dissociative electron ionisation of isolated Ir(C2H4)(CO) (products: Ir(CO), C2H4⁺, 2 e⁻) by B2GP-PLYP-D3(BJ)//ωB97X-D3(BJ) (remark: not checked against measurements) -> thermochemical onset at 0 K 11.98 eV
isolated neutral As–Tc diatomic system, As → Tc (at rest), vs. E_lab, classical scattering on the repulsive part of V(r), lowest state found by scalar-relativistic r²SCAN (remark: not checked against measurements) -> nuclear stopping power per unit atomic number density at 177 eV 384 eV Å², nuclear stopping power per unit atomic number density at 530 eV 730 eV Å², nuclear stopping power per unit atomic number density at 1765 eV 1310 eV Å², nuclear stopping power per unit atomic number density at 5296 eV 2110 eV Å²
aqueous [Ce(C2H3O2)(OH)(H2O)5]⁺, dodecahedral, doublet, ligand bound by 2 carboxyl O; ligand, in any protonation state: acetate by B3LYP-D4/C-PCM with 12 explicit outer waters -> average Ce–O(carboxyl) bond length 2.646 Å, average Ce–O(hydroxide) bond length 2.346 Å, mean bond length ⟨Ce–O_w⟩ 2.589 Å, number of solute–H···OH₂ hydrogen bonds to the outer waters 9, H-bond count with outer waters (solute as acceptor) 6
RuO4(g) + 4/5 Si2H6(g) = Ru(s) + 8/5 SiO(g) + 12/5 H2O(g) by RPBE//rev-vdW-DF2 (remark: this method missed its lab check, putting depositions too far uphill) -> electronic energy of reaction -3.91 eV, Δ_rG at 200 °C, p_i = 1 bar for every gas -5.16 eV, Δ_rG at 300 °C, p_i = 1 bar for every gas -5.48 eV, Δ_rG at 400 °C, p_i = 1 bar for every gas -5.79 eV
rhombohedral barium titanate [R3m, No. 160], In atom occupying a Ba lattice site by HSE06 -> distance between In and its nearest neighbor O in the +1 charge state 2.14 Å, off-center displacement of In (charge state +1) 0.76 Å, distance between In and its nearest neighbor O in the 0 charge state 2.24 Å, off-center displacement of In (charge state 0) 0.54 Å, distance between In and its nearest neighbor O in the -1 charge state 2.71 Å, off-center displacement of In (charge state -1) 0.12 Å
SiH4 adsorbed on Pt(111)-(2×2)-O with 0.25 ML O in fcc hollows, molecular adsorbate, areal density 0.94 nm⁻² by vdW-DF2 (remark: not checked against measurements; at best metastable, as a reacted form is lower in r2SCAN+rVV10) -> adsorption energy E_ads (negative = exothermic) -0.35 eV
the aqueous cleavage of the In-P bond of InCl2(H2O)-PH2 (a cluster model of InP) by HCl, 3 further explicit waters, etchant at 1 mol/L, its parts already together, a path on which the metal first binds the new group by ωB97M-V/SMD//B3LYP-D4 (remark: this method missed its lab check; the metal has fewer neighbors than in many solids, so may react far more easily than its film; the metal may hold too few waters; ωB97M-V's barriers on metals are below measured ones) -> Gibbs free energy barrier at 25 °C (largest rise from the reactants or any preceding minimum) 49.0 kJ mol⁻¹, log10 of the per-bond transition state theory rate in s⁻¹ at 25 °C with 1 M preformed etchant complex 4.2
pyridine adsorbed on α-cristobalite SiO2(101) with 4.9 single silanols per nm², molecular adsorbate, areal density 0.61 nm⁻² by RPA+rSE@PBEsol//r²SCAN+rVV10 (remark: the same calculation in CCSD(T)-corrected RPA+rSE missed its lab check) -> adsorption energy E_ads (negative = exothermic) -0.82 eV
Cu2O(100) with 5.6 bridging OH per nm² (a model of copper's native oxide), reaction O-H* + Ru(cymene)(chd) → O-Ru(cymene)(chd·H)* (Ru(cymene)(chd) = (1,3-cyclohexadiene)(p-cymene)ruthenium), 1.43 nm² cell, gas at 10 Pa by transition-state theory on optB88-vdW//r²SCAN+rVV10 (remark: r2SCAN+rVV10 missed its lab check on sticking probabilities; a lower path may exist) -> base-10 logarithm of the reverse rate coefficient in s⁻¹ at 250 °C 8.8
the reaction N2H4* → NH2NH* + H* on Rh(111) precovered with 1.9 acac per nm², 1.57 nm² cell, acac: acetylacetonate by harmonic transition-state theory on rev-vdW-DF2 (remark: this method missed its lab check on clean surfaces' barriers; the barrier may be too high, as the path starts above the reactants' lowest state) -> log10 of the forward rate constant in s⁻¹ at 200 °C 2.4, log10 of the forward rate constant in s⁻¹ at 300 °C 4.4, log10 of the forward rate constant in s⁻¹ at 400 °C 5.8, log10 k_b (s⁻¹ per site, unit coverages) at 300 °C 4.1
amorphous In-Ga-Zn oxide (In:Ga:Zn = 10:1:1), In atom (bonded to 5 O; 3.70 Å from the defect) at interstitial H (charge -1; as a hydroxyl; nearest metals In at 2.4 Å, In at 2.5 Å, In at 2.6 Å, In at 2.9 Å and In at 3.1 Å) by HSE06 on r²SCAN geometries (remark: such values missed their lab check, which had only other elements; a learned potential made the glass; it may ionize in a larger cell; metals trap two of the electrons, and in HSE06 such forms are almost never as stable as charge +1) -> quadrupole coupling constant C_Q of ¹¹⁵In 136 MHz
amorphous InGaZnO4, O atom (bonded to 1 In, 1 Ga and 2 Zn; 3.15 Å from the defect) at interstitial H (charge -1; as H on metal; nearest metals Ga at 1.6 Å, Zn at 1.7 Å, In at 2.9 Å, Zn at 3.0 Å and Zn at 3.5 Å) by r2SCAN (remark: not checked against measurements; a learned potential made the glass; usually not the lowest form at this charge; includes a lasting rearrangement of the glass; without the cell's charged background, about 0.2 eV higher per unit of positive charge; with the core hole its sign may differ) -> initial-state O 1s core-level binding energy shift relative to the O average in the defect-free film 0.00 eV, defect-induced initial-state shift in the O 1s binding energy of the same atom -0.04 eV